Calculated properties

[HSE06] Zr2SnS6 [P-3m1]: computed direct gap Eg,dir = 2.476 eV
[r2SCAN] Cd2HgMgS4 [I-42m], under uniaxial strain of +0.8% in the [100] direction: computed direct gap Eg,dir = 1.594 eV
[r2SCAN+rVV10+SOC] H10N2Pb5Te2 [C2/c], at a pressure of 6 GPa: computed direct gap Eg,dir = 0.715 eV
[HSEsol] BaCu2O2 [I4_1/amd], +1.5% (110) biaxial strain: computed direct gap Eg,dir = 2.740 eV